Computed values

Task: estimate the r²SCAN result for Rb2MoOCl5 (I4mm) (+1% biaxial strain in the (110) plane) (remark: doubtful).
Answer: reciprocal of the direction-averaged inverse hole effective mass 2.349 m₀

Q: What does GGA-PBEsol give for the calcium potassium selenide CaK2Se2 (P-3m1) (+0.8% biaxial strain in the (10-10) plane) (remark: doubtful)?
A: The reciprocal of the direction-averaged inverse hole effective mass is 2.310 m₀.

Q: What does r2SCAN+D3(BJ) give for C3H9ClSi (P21/m) (+2% biaxial strain in the (100) plane) (remark: doubtful)?
A: The reciprocal of the direction-averaged inverse hole effective mass is 2.227 m₀.

Q: What does rVV10 give for C7H8Te (P21) (on the lattice of C7H8Se)?
A: The reciprocal of the direction-averaged inverse hole effective mass is 1.869 m₀.

Q: What does GGA-PBEsol give for magnesium tin nitride (Cm) (remark: doubtful)?
A: The reciprocal of the direction-averaged inverse hole effective mass is 1.425 m₀.

Q: What does GGA-PBEsol give for AgPbSeF (P4/nmm) (+2% biaxial strain in the (001) plane)?
A: The reciprocal of the direction-averaged inverse hole effective mass is 0.472 m₀, the energy difference ΔE with respect to the unstrained lattice is 3.604 meV/atom and the mean in-plane normal stress in the tension-positive convention is 1.455 GPa.

Q: What does HLE16 give for Mn2GeSe4 (I-42m) (remark: doubtful)?
A: The reciprocal of the direction-averaged inverse hole effective mass is 3.493 m₀.

Q: What does LAK give for K2AcBiSe4 (P2/m)?
A: The reciprocal of the direction-averaged inverse hole effective mass is 1.023 m₀.